Q: What does r²SCAN+rVV10 give for the etch step O2(g) → O (on 1 Mo and 1 S) + O (on 3 Mo) (O2 breaking its O-O bond) on MoS$_2$ monolayer missing one top S in every 16 (supercell cross-section 1.40 nm²) (remark: charges from the smooth valence density)?
A: The q$_{Bader}$(reacting Mo) at the TS is 1.48 e and the q$_{Bader}$(reacting S) at the TS is -0.29 e.